Simulation summary

Formula & System & Method & Remark & d(O–C) at the TS (bond cleaved) [Å] & Lower bound on ν_imag at the transition state [cm⁻¹] \\
\hline
adsorbate-free Rh(111) & reaction OMe* → O* + CH3* (ligand's decomposition on a metal; following MeOH → OMe* + H), 0.99 nm² slab cell & r2SCAN+rVV10 & r2SCAN+rVV10's magnetism here may be an artefact & 1.86 & 649 \\